DFT results

lateral B diffusion within the coincidence-lattice interface of Rh(111) on Ti-terminated TiN(111), near-coincidence 16:13 cell, rotated through 13.9°, TiN layer under -0.4% and -0.4% in-plane strain
functional: RPBE
remark: the same calculation in r2SCAN missed its lab check; an idealized interface
solute segregation energy from the preferred site in bulk rhodium (negative for binding): -0.29 eV

Pt (Fm-3m), Rh on Pt's site
functional: DFT-PBEsol
remark: this method missed its lab check
principal value of the isotropic elastic dipole tensor, P (positive = expansive): -2.7 eV

rutile tin dioxide, Zn–H complex (Zn_Sn–H_i), charge 0, spin 1/2, about C1 symmetry, nucleus: Sn with 6 O at 1.99 to 2.16 Å, 2.16 Å from the atom with the most spin
functional: PBEsol on HSE06 geometries
remark: the isotropic part lacks core polarization
isotropic ¹¹⁹Sn hyperfine coupling constant A_iso: 168 MHz
anisotropic part (A∥ − a)/2 of the ¹¹⁹Sn hyperfine interaction: 4.54 MHz

c-silicon, Al–C complex (Al_Si–C_i), total magnetization (μB): 0 for q = +1, 1 for q = 0, metastable minimum for q = 0
functional: DD-r2SCAN
remark: it has rearranged away from the named sites; the same atoms are lower as another defect; such barriers missed their lab check, and real ones can be far lower
Marcus barrier for electron capture in charge state +1: 1.92 eV
Marcus barrier height for hole trapping at the defect with charge 0: 1.02 eV

single Ti adatom at a triangular-microfacet step edge (B step) on the (111) face of Pd
functional: RPBE
remark: the same calculation in r2SCAN+rVV10 missed its lab check on metal adatoms; the adatom is metastable, as it's lower once it enters or rearranges the surface; the slab's magnetism may be an artefact
adsorption energy at the step foot, relative to the free atom (negative = bound): -6.483 eV

second intermediate in the aqueous cleavage of the Si-Si bond of Si(SiH3)3-SiH3 (a cluster model of silicon) by water (helped by NH3), 3 further explicit waters, etchant at 1 mol/L, associative path; at this point: with the bond broken and a new group on the center
functional: ωB97M-V/SMD//B3LYP-D4
Si-Si WBO (bond to leaving group): 0.03
IAO charge on the central Si atom: 0.48 e
IAO charge on the leaving Si: -0.18 e
Si–O Wiberg index for the newly created bond: 0.74

HfO2, recoiling Hf atom, monoclinic baddeleyite structure, axes a < b < c, β = 99°, bonded to 7 O, 192-atom cell at 0 K, kicked along [-1 0.71 -0.52], 22° from pointing at a bonded neighbour, on a line that passes 0.8 Å from the O atom 4.9 Å ahead, one trajectory after a recoil of 32.6 eV
functional: r2SCAN molecular dynamics
elapsed time t at peak PE: 125.0 fs
recoil atom displacement at peak potential energy: 2.70 Å
minimum Hf–Hf distance reached in the cell: 2.14 Å
minimum Hf–O distance reached in the cell: 1.68 Å
minimum O–O distance reached in the cell: 1.99 Å

Mn solute at the fcc Ir Σ5 (001) twist boundary, dopant on Ir site, 2.71 dopant atoms/nm²
functional: r2SCAN + Landauer transport
remark: this method missed its lab check on pure metals' clean boundaries; what a magnetic solute adds depends strongly on the functional; may not be converged
spin-resolved specific resistance (spin up): 1.44 fΩ m²
specific resistance for spin-down electrons: 1.64 fΩ m²

rhombohedral BTO (R3m), Sc incorporated on the Ti sublattice (Sc_Ti), atoms exchanged with reservoirs of the pure elements
functional: r2SCAN with HSE06 band edges
remark: not checked against measurements
E_form (E_F at midgap): 0.27 eV
energetically most favorable charge state, Fermi level halfway between VBM and CBM: -1 e

SiO2 on polar 4H-SiC surfaces, Si atom (bonded to 1 H at 1.44 Å and 3 O at 1.61 to 1.64 Å; bonded to the added H; 2.6 Å into the amorphous SiO2 from the interface at the Si face (0001) of 4H-SiC) at an O vacancy with added 2 H (charge 0; 1.0 Å into the amorphous SiO2 from the interface at the Si face (0001) of 4H-SiC) in a stack
functional: HSE06 ΔSCF
remark: atoms' shifts narrowly missed their lab check; one small model of the interface; the frozen core made Si's shifts 12% too large in test molecules; includes this model's interface dipole
ΔE_B(Si 2p) relative to the mean E_B inside the 4H-SiC without the defect: 1.47 eV

an In vacancy near the interface of Al2O3 on In-terminated InP(001), 1.2 Å into the InP from interface 1, the upper cation-terminated (001) face of InP against Al2O3, at a site bonded to 2 O + 2 P
functional: DFT-HSE06
remark: one site in one model; the defect moves or rebonds away from this site; a charge may be bound only by the small cell
total spin magnetization in charge state +3: 0.00 μB
shortest distance between neighbouring atoms across the vacancy, O-P, charge state +3: 1.57 Å

Cl/In0.5Ga0.5As(110) with 12.3 Cl atoms nm⁻² adsorbed on the originally clean surface, reaction 1/2 Cl2(g) → Cl(surface), 1.46 nm² surface cell
functional: rev-vdW-DF2//r2SCAN+rVV10
remark: r2SCAN+rVV10 missed its lab check on metals; a rebuilt layer, which a real surface needn't reach; the alloy is an ordered stand-in
average reaction energy from zero to this coverage: -1.53 eV
mean differential reaction energy over the coverage step from 11.0 per nm² to this coverage: -1.31 eV

4H-silicon carbide, P–Sc complex (P_C–Sc_Si), 4H structure, defect charge +1, electron spin 1/2, C and Si lattice sites both quasicubic, nearly Cs-symmetric
functional: PBEsol on HSE06 geometries
total net spin on carbon atoms: 0.83 electrons
total net spin on phosphorus atoms: 0.01 electrons
total net spin on scandium atoms: 0.08 electrons
total net spin on silicon atoms: 0.08 electrons

bilayer of SnSSe (S-Sn-Se from the bottom) on SnSSe (Se-Sn-S from the bottom) sliding from AcB CaB to AcB AbC stacking, bottom-up stacking notation, uppercase anions
functional: HSE06-D3(BJ) on r2SCAN+rVV10 geometries
remark: not checked against measurements
change in the electrostatic potential rise from the vacuum below to the vacuum above: 26.4 mV
switchable 2D polarization (half the absolute change in out-of-plane dipole moment per unit area): 0.117 pC/m

amorphous In-Ga-Zn oxide (In:Ga:Zn = 2:1:2), Ga atom (with a share of the trapped electrons; neighbours O at 1.86, 1.86 and 1.88 Å; nearest metal Ga at 2.39 Å; 2.31 Å from the defect) at interstitial H (charge -1; as a hydroxyl; nearest metals Ga at 2.3 Å, Ga at 2.5 Å, Ga at 2.6 Å, Zn at 2.6 Å and In at 2.6 Å)
functional: DFT-r2SCAN
remark: such values missed their lab check; a learned potential made the glass; metals trap two of the electrons, and in HSE06 such forms are almost never as stable as charge +1; includes a lasting rearrangement of the glass
quadrupole interaction constant C_Q of the ⁷¹Ga nucleus: -19.7 MHz
EFG asymmetry parameter η: 0.12

wurtzite zinc oxide, Re incorporated on the Zn sublattice (Re_Zn), spin-polarized, total moment 1 μB at charge state +4 and 2 μB at charge state +3
functional: DFT-HSE06
remark: an unsure charge correction; such values missed their lab check
structural relaxation energy of the q = +4 state from the atomic positions of the q = +3 state: 0.94 eV
HR factor, q = +4, starting at the q = +3 geometry: 31
effective phonon energy ħΩ in charge state +4, along the +4/+3 configuration coordinate: 26 meV
structural relaxation energy of the q = +3 state from the atomic positions of the q = +4 state: 1.04 eV
HR factor, q = +3, starting at the q = +4 geometry: 33
effective phonon energy ħΩ in charge state +3, along the +4/+3 configuration coordinate: 28 meV